Relaxed structures from a DFT study of interstitial As at the 90° Shockley partial in Si (Fd-3m)

They can include metastable forms and reference structures, such as a clean host or a free molecule. Learned potentials proposed many of the starting structures, and made any amorphous part.

The defect in the dipole's cell (AsSi576, charge -1), relaxed in r2SCAN:
577
Lattice="18.8433 -18.9121 -0.0004 21.0148 18.9121 -0.0003 0 0 15.3992" pbc="T T T"
Si 23.089 -12.99 0.045
Si 18.674 -12.206 0.043
Si 25.261 -12.154 0.035
Si 11.927 -9.852 0.033
Si 14.168 -9.05 0.001
Si 9.704 -5.792 0.048
Si 30.669 5.891 -0.001
Si 32.941 6.661 0.047
Si 28.489 9.857 0.032
Si 15.177 12.15 0.038
Si 21.754 12.206 0.039
Si 17.351 12.98 0.038
Si 23.969 12.996 0.048
Si 21.017 -16.153 0.109
Si 16.574 -15.359 0.096
Si 16.46 -12.996 0.053
Si 7.471 -6.657 0.053
Si 9.694 -3.376 0.069
Si 5.066 -2.75 0.112
As 31.841 -2.741 0.069
Si 35.384 2.74 0.104
Si 8.648 2.893 0.129
Si 4.348 3.568 0.105
Si 17.259 15.327 0.093
Si 23.87 15.355 0.097
Si 19.427 16.157 0.106
Si 37.95 -0.398 0.204
Si 2.486 0.401 0.203
Si 4.741 -0.395 0.267
Si 35.69 0.379 0.277
Si 9.089 0.615 0.534
Si 31.172 0.022 0.71
Si 11.358 0.623 1.421
Si 29.015 -0.616 1.476
Si 30.421 2.128 1.486
Si 15.74 -0.401 1.684
Si 22.412 -0.385 1.745
Si 18.002 0.389 1.746
Si 24.671 0.41 1.693
Si 26.365 -5.931 1.837
Si 26.434 -3.599 1.792
Si 13.147 -3.478 1.821
Si 19.903 -3.542 1.82
Si 28.645 -2.905 1.78
Si 15.448 -2.746 1.814
Si 22.138 -2.734 1.809
Si 18.278 2.738 1.807
Si 24.948 2.761 1.802
Si 11.774 2.905 1.781
Si 20.512 3.543 1.817
Si 27.242 3.485 1.757
Si 13.987 3.59 1.796
Si 14.052 5.929 1.837
Si 15.305 -9.831 1.931
Si 21.947 -9.849 1.916
Si 28.521 -9.799 1.859
Si 17.534 -9.05 1.917
Si 24.142 -9.043 1.903
Si 30.737 -6.792 1.857
Si 17.564 -6.689 1.872
Si 24.162 -6.701 1.86
Si 13.084 -5.859 1.879
Si 19.796 -5.9 1.862
Si 20.628 5.902 1.857
Si 27.321 5.858 1.866
Si 16.258 6.694 1.86
Si 22.861 6.695 1.867
Si 9.686 6.797 1.855
Si 16.283 9.036 1.905
Si 22.896 9.058 1.911
Si 11.905 9.804 1.858
Si 18.479 9.844 1.913
Si 25.128 9.844 1.924
Si 17.708 -16.147 2.041
Si 19.901 -15.353 2.026
Si 13.106 -12.99 1.985
Si 19.789 -12.998 1.975
Si 15.333 -12.198 1.972
Si 21.986 -12.202 1.964
Si 10.811 -9.032 1.961
Si 10.825 -6.627 1.96
Si 32.911 -5.981 1.957
Si 6.316 -5.888 1.983
Si 32.864 -3.649 2.024
Si 6.243 -3.516 2.024
Si 35.023 -2.819 2.04
Si 8.465 -2.653 2.03
Si 5.442 2.766 2.041
Si 7.569 3.659 2.04
Si 7.509 5.991 1.966
Si 29.587 6.621 1.97
Si 29.604 9.026 1.963
Si 18.445 12.197 1.963
Si 25.105 12.214 1.967
Si 20.641 12.997 1.971
Si 20.536 15.353 2.026
Si 22.732 16.149 2.031
Si 1.414 -0.402 2.121
Si 39.022 0.403 2.125
Si 34.356 3.572 2.057
Si 34.691 -0.497 2.239
Si 5.807 0.419 2.215
Si 8.086 -0.315 2.393
Si 32.477 0.241 2.617
Si 32.371 2.563 2.626
Si 12.371 -0.31 3.416
Si 28.003 0.311 3.415
Si 25.726 -0.391 3.61
Si 14.664 0.4 3.584
Si 28.55 2.631 3.552
Si 29.636 -3.759 3.733
Si 16.554 -3.541 3.745
Si 23.208 -3.532 3.735
Si 18.815 -2.753 3.741
Si 12.023 -2.651 3.739
Si 25.428 -2.739 3.71
Si 19.08 -0.403 3.676
Si 21.333 0.405 3.677
Si 14.992 2.743 3.713
Si 21.6 2.756 3.738
Si 17.214 3.532 3.736
Si 23.858 3.542 3.74
Si 10.771 3.756 3.73
Si 18.644 -9.84 3.848
Si 25.225 -9.828 3.833
Si 27.421 -9.053 3.787
Si 20.858 -9.048 3.836
Si 14.202 -6.666 3.808
Si 20.888 -6.691 3.792
Si 27.421 -6.735 3.767
Si 29.64 -6.06 3.771
Si 16.456 -5.902 3.793
Si 23.101 -5.888 3.78
Si 17.322 5.888 3.779
Si 23.969 5.905 3.785
Si 10.778 6.061 3.768
Si 12.997 6.737 3.765
Si 19.537 6.692 3.787
Si 26.224 6.671 3.8
Si 19.571 9.05 3.833
Si 13.001 9.057 3.786
Si 26.252 9.051 3.844
Si 15.197 9.834 3.828
Si 21.785 9.846 3.842
Si 16.468 -12.988 3.908
Si 23.085 -12.995 3.896
Si 18.68 -12.199 3.895
Si 25.256 -12.161 3.885
Si 11.941 -9.842 3.885
Si 14.177 -9.044 3.852
Si 7.472 -6.658 3.902
Si 9.704 -5.792 3.897
Si 9.694 -3.376 3.918
Si 30.749 5.824 3.915
Si 32.972 6.677 3.911
Si 28.491 9.856 3.883
Si 15.168 12.17 3.881
Si 21.754 12.206 3.89
Si 17.349 12.98 3.902
Si 23.968 12.996 3.898
Si 23.87 15.355 3.947
Si 21.014 -16.154 3.962
Si 16.623 -15.346 3.987
Si 31.765 -2.913 3.984
Si 5.066 -2.749 3.962
Si 35.447 2.764 4.004
Si 8.647 2.895 3.977
Si 4.345 3.565 3.955
Si 17.251 15.324 3.972
Si 19.421 16.155 3.961
Si 4.74 -0.394 4.116
Si 37.966 -0.398 4.067
Si 2.484 0.4 4.053
Si 35.718 0.393 4.13
Si 30.809 3.438 4.119
Si 9.089 0.616 4.382
Si 31.319 -0.662 4.476
Si 29.029 -0.619 5.27
Si 11.357 0.624 5.27
Si 15.74 -0.401 5.534
Si 24.654 0.414 5.545
Si 26.427 -3.591 5.647
Si 28.638 -2.902 5.633
Si 22.403 -0.384 5.602
Si 18.001 0.388 5.595
Si 24.993 2.755 5.644
Si 11.771 2.907 5.628
Si 27.32 3.447 5.554
Si 13.983 3.592 5.643
Si 28.521 -9.8 5.71
Si 30.739 -6.791 5.707
Si 17.562 -6.694 5.723
Si 24.165 -6.696 5.711
Si 13.085 -5.858 5.728
Si 19.795 -5.902 5.713
Si 26.369 -5.927 5.689
Si 13.148 -3.478 5.672
Si 19.904 -3.543 5.67
Si 15.449 -2.746 5.664
Si 22.14 -2.736 5.658
Si 18.278 2.736 5.655
Si 20.512 3.543 5.664
Si 27.341 5.831 5.707
Si 14.05 5.93 5.685
Si 20.629 5.902 5.707
Si 16.254 6.7 5.705
Si 22.861 6.695 5.714
Si 9.686 6.796 5.706
Si 16.278 9.045 5.749
Si 11.904 9.806 5.711
Si 13.103 -13.024 5.844
Si 19.794 -12.993 5.827
Si 15.327 -12.212 5.826
Si 21.989 -12.199 5.815
Si 15.299 -9.841 5.783
Si 21.95 -9.845 5.767
Si 17.53 -9.056 5.769
Si 10.813 -9.029 5.81
Si 24.145 -9.039 5.754
Si 10.827 -6.625 5.811
Si 32.922 -5.992 5.82
Si 6.316 -5.886 5.831
Si 7.509 5.99 5.816
Si 29.59 6.63 5.812
Si 29.606 9.033 5.811
Si 22.897 9.059 5.76
Si 18.477 9.843 5.764
Si 25.128 9.846 5.772
Si 18.444 12.193 5.819
Si 25.105 12.216 5.816
Si 20.639 12.999 5.821
Si 17.738 -16.144 5.913
Si 19.923 -15.348 5.891
Si 32.86 -3.664 5.896
Si 6.243 -3.515 5.873
Si 34.986 -2.764 5.893
Si 8.464 -2.652 5.88
Si 5.443 2.767 5.891
Si 34.213 3.516 5.899
Si 7.57 3.659 5.89
Si 20.534 15.354 5.877
Si 22.731 16.149 5.881
Si 1.423 -0.403 5.977
Si 39.035 0.405 5.984
Si 31.991 2.662 6.015
Si 34.628 -0.414 6.076
Si 5.808 0.42 6.064
Si 8.086 -0.314 6.242
Si 32.342 0.308 6.302
Si 12.37 -0.309 7.264
Si 28.043 0.316 7.268
Si 25.748 -0.393 7.435
Si 14.662 0.4 7.433
Si 19.074 -0.404 7.528
Si 21.325 0.406 7.529
Si 28.387 2.663 7.538
Si 27.425 -9.049 7.638
Si 20.887 -6.692 7.643
Si 27.428 -6.729 7.618
Si 29.647 -6.05 7.619
Si 16.452 -5.906 7.643
Si 23.101 -5.887 7.631
Si 29.648 -3.744 7.583
Si 16.552 -3.544 7.595
Si 23.204 -3.53 7.588
Si 18.815 -2.756 7.592
Si 12.023 -2.651 7.587
Si 25.425 -2.738 7.565
Si 14.985 2.743 7.558
Si 21.602 2.756 7.582
Si 17.203 3.532 7.576
Si 23.868 3.541 7.567
Si 10.773 3.755 7.58
Si 17.319 5.887 7.621
Si 23.971 5.904 7.63
Si 10.779 6.06 7.619
Si 12.997 6.736 7.616
Si 19.533 6.692 7.633
Si 26.23 6.666 7.631
Si 13.002 9.056 7.637
Si 23.089 -12.992 7.747
Si 18.677 -12.204 7.746
Si 25.26 -12.158 7.736
Si 11.929 -9.857 7.734
Si 18.642 -9.844 7.699
Si 25.229 -9.825 7.684
Si 14.168 -9.054 7.702
Si 20.856 -9.05 7.687
Si 14.198 -6.673 7.658
Si 9.704 -5.79 7.746
Si 19.57 9.049 7.681
Si 26.253 9.05 7.688
Si 15.2 9.827 7.683
Si 21.782 9.849 7.687
Si 28.489 9.863 7.728
Si 15.172 12.16 7.738
Si 21.753 12.209 7.738
Si 17.343 12.997 7.745
Si 23.967 12.999 7.745
Si 21.029 -16.152 7.82
Si 16.575 -15.352 7.817
Si 16.463 -12.992 7.758
Si 7.471 -6.653 7.75
Si 9.694 -3.375 7.767
Si 31.776 -2.888 7.838
Si 5.064 -2.746 7.81
Si 35.38 2.757 7.836
Si 8.648 2.894 7.827
Si 30.717 3.366 7.841
Si 4.356 3.568 7.811
Si 30.714 5.786 7.751
Si 32.948 6.654 7.757
Si 17.24 15.35 7.809
Si 23.868 15.357 7.797
Si 19.417 16.158 7.81
Si 37.951 -0.396 7.91
Si 2.493 0.402 7.906
Si 4.746 -0.392 7.967
Si 35.692 0.397 7.981
Si 9.089 0.616 8.232
Si 31.34 -0.612 8.285
Si 29.055 -0.612 9.13
Si 11.358 0.624 9.12
Si 15.736 -0.402 9.383
Si 22.41 -0.388 9.444
Si 17.994 0.389 9.443
Si 24.673 0.403 9.385
Si 26.373 -5.923 9.538
Si 26.434 -3.584 9.499
Si 13.146 -3.478 9.52
Si 19.903 -3.545 9.522
Si 28.648 -2.896 9.484
Si 15.446 -2.747 9.513
Si 22.14 -2.738 9.511
Si 18.262 2.739 9.496
Si 24.958 2.752 9.493
Si 11.773 2.905 9.479
Si 20.49 3.545 9.495
Si 27.265 3.48 9.474
Si 13.985 3.59 9.494
Si 14.051 5.927 9.535
Si 15.294 -9.844 9.632
Si 21.951 -9.845 9.617
Si 28.522 -9.799 9.56
Si 17.526 -9.059 9.618
Si 24.146 -9.037 9.604
Si 30.74 -6.788 9.556
Si 17.56 -6.696 9.573
Si 24.168 -6.694 9.561
Si 13.083 -5.858 9.577
Si 19.794 -5.903 9.563
Si 20.623 5.903 9.55
Si 27.331 5.862 9.56
Si 16.259 6.688 9.553
Si 22.855 6.7 9.553
Si 9.688 6.797 9.556
Si 16.286 9.029 9.595
Si 22.893 9.063 9.604
Si 11.906 9.807 9.56
Si 18.478 9.846 9.61
Si 25.123 9.852 9.612
Si 17.71 -16.145 9.746
Si 19.905 -15.351 9.731
Si 13.09 -13.025 9.69
Si 19.793 -12.995 9.677
Si 15.318 -12.216 9.675
Si 21.989 -12.199 9.665
Si 10.811 -9.029 9.658
Si 10.825 -6.624 9.659
Si 32.919 -5.985 9.667
Si 6.312 -5.876 9.675
Si 6.242 -3.508 9.719
Si 34.986 -2.759 9.746
Si 8.466 -2.65 9.729
Si 5.45 2.767 9.743
Si 34.177 3.513 9.742
Si 7.575 3.66 9.742
Si 7.511 5.991 9.667
Si 29.589 6.636 9.652
Si 29.602 9.039 9.653
Si 18.444 12.201 9.66
Si 25.103 12.221 9.661
Si 20.64 13 9.67
Si 20.53 15.355 9.726
Si 22.728 16.15 9.73
Si 32.856 -3.652 9.755
Si 1.417 -0.401 9.821
Si 39.026 0.407 9.825
Si 31.948 2.651 9.771
Si 34.621 -0.411 9.934
Si 5.811 0.42 9.916
Si 8.089 -0.314 10.094
Si 32.334 0.314 10.153
Si 12.37 -0.309 11.115
Si 28.044 0.316 11.126
Si 25.749 -0.395 11.289
Si 14.662 0.4 11.284
Si 29.655 -3.74 11.436
Si 16.549 -3.544 11.444
Si 23.21 -3.53 11.441
Si 18.809 -2.756 11.44
Si 25.435 -2.739 11.421
Si 12.023 -2.65 11.438
Si 19.073 -0.405 11.373
Si 21.326 0.402 11.371
Si 14.99 2.743 11.411
Si 28.368 2.666 11.403
Si 21.56 2.757 11.412
Si 17.21 3.532 11.432
Si 23.8 3.552 11.392
Si 10.774 3.754 11.432
Si 18.641 -9.845 11.548
Si 25.23 -9.824 11.533
Si 20.856 -9.05 11.536
Si 27.426 -9.047 11.487
Si 14.197 -6.672 11.507
Si 20.888 -6.692 11.493
Si 27.43 -6.726 11.468
Si 29.649 -6.047 11.468
Si 16.451 -5.907 11.492
Si 23.103 -5.887 11.482
Si 17.321 5.887 11.476
Si 23.952 5.913 11.473
Si 10.78 6.058 11.469
Si 12.998 6.733 11.465
Si 19.536 6.691 11.483
Si 26.206 6.69 11.479
Si 19.572 9.049 11.527
Si 13.003 9.053 11.484
Si 26.242 9.068 11.531
Si 15.206 9.81 11.522
Si 21.785 9.847 11.538
Si 16.459 -12.994 11.605
Si 23.088 -12.992 11.596
Si 18.674 -12.205 11.594
Si 25.26 -12.158 11.585
Si 11.927 -9.852 11.583
Si 14.167 -9.052 11.551
Si 7.466 -6.639 11.591
Si 9.703 -5.788 11.595
Si 9.695 -3.374 11.617
Si 30.711 3.393 11.619
Si 30.705 5.808 11.592
Si 32.944 6.662 11.604
Si 28.478 9.884 11.561
Si 15.184 12.138 11.566
Si 21.754 12.207 11.587
Si 17.347 12.993 11.592
Si 23.968 12.997 11.595
Si 23.871 15.356 11.645
Si 21.021 -16.153 11.66
Si 16.561 -15.355 11.657
Si 31.781 -2.883 11.704
Si 5.067 -2.749 11.66
Si 35.361 2.755 11.681
Si 8.65 2.894 11.68
Si 4.351 3.567 11.655
Si 17.237 15.345 11.659
Si 19.414 16.159 11.661
Si 4.742 -0.394 11.816
Si 37.952 -0.394 11.755
Si 2.487 0.401 11.753
Si 35.697 0.398 11.832
Si 9.091 0.615 12.084
Si 31.343 -0.603 12.159
Si 29.057 -0.601 12.994
Si 11.359 0.624 12.972
Si 15.739 -0.401 13.233
Si 24.659 0.399 13.233
Si 27.112 3.504 13.243
Si 28.665 -2.888 13.34
Si 22.402 -0.393 13.292
Si 18.001 0.389 13.294
Si 24.863 2.753 13.303
Si 11.775 2.905 13.331
Si 13.988 3.59 13.346
Si 28.52 -9.803 13.409
Si 30.739 -6.801 13.401
Si 17.56 -6.695 13.422
Si 24.17 -6.692 13.412
Si 13.083 -5.857 13.427
Si 19.792 -5.904 13.412
Si 26.376 -5.919 13.389
Si 26.446 -3.582 13.359
Si 13.147 -3.477 13.37
Si 19.898 -3.546 13.369
Si 15.447 -2.746 13.363
Si 22.132 -2.74 13.358
Si 18.273 2.738 13.353
Si 20.505 3.545 13.359
Si 14.052 5.928 13.385
Si 20.624 5.904 13.404
Si 27.305 5.877 13.394
Si 16.259 6.694 13.407
Si 22.856 6.698 13.412
Si 9.686 6.794 13.406
Si 11.903 9.797 13.408
Si 13.095 -13.013 13.535
Si 19.792 -12.995 13.524
Si 15.322 -12.21 13.523
Si 21.989 -12.198 13.514
Si 15.296 -9.84 13.481
Si 21.952 -9.844 13.466
Si 17.527 -9.057 13.467
Si 10.807 -9.025 13.506
Si 24.147 -9.035 13.453
Si 10.825 -6.622 13.509
Si 32.934 -6.047 13.499
Si 6.316 -5.887 13.531
Si 31.951 2.685 13.542
Si 7.509 5.989 13.516
Si 29.559 6.687 13.47
Si 16.284 9.037 13.45
Si 22.894 9.061 13.458
Si 29.586 9.071 13.481
Si 18.481 9.841 13.459
Si 25.125 9.848 13.47
Si 18.447 12.193 13.506
Si 25.104 12.218 13.514
Si 20.642 12.998 13.519
Si 17.714 -16.146 13.583
Si 19.906 -15.351 13.573
Si 32.879 -3.736 13.573
Si 6.243 -3.515 13.573
Si 34.979 -2.769 13.598
Si 8.465 -2.652 13.58
Si 5.444 2.766 13.591
Si 34.174 3.531 13.584
Si 7.57 3.658 13.591
Si 20.537 15.354 13.572
Si 22.734 16.149 13.578
Si 1.416 -0.402 13.671
Si 39.025 0.405 13.674
Si 34.614 -0.414 13.771
Si 5.808 0.419 13.765
Si 8.086 -0.315 13.943
Si 32.353 0.363 14.005
Si 12.372 -0.309 14.966
Si 28.034 0.334 14.981
Si 25.748 -0.389 15.139
Si 14.665 0.4 15.134
Si 28.213 2.723 15.12
Si 30.442 3.561 15.123
Si 19.077 -0.404 15.226
Si 21.331 0.403 15.225
Si 27.433 -9.038 15.336
Si 20.886 -6.692 15.341
Si 27.442 -6.713 15.316
Si 29.669 -6.032 15.315
Si 16.452 -5.905 15.342
Si 23.1 -5.887 15.33
Si 29.701 -3.722 15.288
Si 16.551 -3.543 15.294
Si 23.203 -3.53 15.287
Si 18.812 -2.755 15.291
Si 12.023 -2.651 15.288
Si 25.422 -2.735 15.267
Si 14.993 2.743 15.262
Si 21.589 2.756 15.281
Si 17.214 3.532 15.285
Si 23.842 3.546 15.278
Si 10.773 3.754 15.281
Si 17.322 5.888 15.328
Si 23.962 5.908 15.332
Si 10.779 6.058 15.318
Si 12.998 6.733 15.316
Si 19.536 6.692 15.337
Si 26.216 6.676 15.343
Si 13.003 9.053 15.336
Si 18.641 -9.845 15.397
Si 25.234 -9.818 15.383
Si 20.855 -9.051 15.385
Si 14.198 -6.67 15.357
Si 19.572 9.049 15.381
Si 26.249 9.056 15.39
Si 15.202 9.82 15.384
Si 21.785 9.846 15.391
